formula & case & method & remark & harmonic tungsten–arsenic stretch constant for the 4 closest arsenic atoms [eV/Å²] \\
\hline
indium arsenide (InAs) & tungsten-on-indium substitution, q = +1, 2 unpaired spins & r²SCAN & the host's gap nearly or wholly closes in this functional & 8.6 \\